Calculations on CoFe3 [No. 123] with r2SCAN yield a V/N of 11.5 Å³/atom. With r2SCAN, we obtain for CrO7RbV2 [No. 13] (remark: the magnetic order is undecided) a net magnetic moment μ of 0.27 μB per atom.